According to LDA, NaCl-type strontia has a longitudinal wave velocity of the polycrystalline aggregate of 6.000 km/s, a vt (polycrystal) of 3.483 km/s and a θD from the mean sound velocity of 454.3 K. In the lab, SrO (Fm-3m) shows a longitudinal speed of sound of 5.771 km/s (rock salt, single crystal, 298 K, Hill average from single-crystal constants, ultrasonic pulse), a transverse speed of sound of 3.43 km/s (rock salt, single crystal, 300 K, Hill average from single-crystal constants, ultrasonic pulse) and a Debye temperature of 438.1 K (rock salt, 298 K, from elastic constants, Hill average of single-crystal elastic constants, ultrasonic pulse).

According to PBEsol, rock-salt lithium chloride has a longitudinal wave velocity of the polycrystalline aggregate of 5.562 km/s, a vt (polycrystal) of 3.316 km/s and a θD from the mean sound velocity of 431.8 K. In experiments on LiCl (Fm-3m), the longitudinal speed of sound is 5.26 km/s (NaCl structure, polycrystal, derived from elastic constants and density, VRH average), the transverse speed of sound is 3.058 km/s (NaCl structure, polycrystal, derived from elastic constants and density, VRH average) and the Debye temperature is 420 K (from measurements near half the Debye temperature).

According to PET-OMAD-S (machine-learned potential), CsCl-type ScPt has a longitudinal wave velocity of the polycrystalline aggregate of 4.078 km/s, a vt (polycrystal) of 1.882 km/s and a θD from the mean sound velocity of 244.0 K. When it is measured, the Debye temperature is 227 K (CsCl type, calorimetric, extrapolated to 0 K).

At the PET-MAD-S 1.6 (machine-learned potential) level, NbZn2 in Fd-3m shows a longitudinal wave velocity of the polycrystalline aggregate of 5.327 km/s, a vt (polycrystal) of 2.970 km/s and a θD from the mean sound velocity of 401.0 K.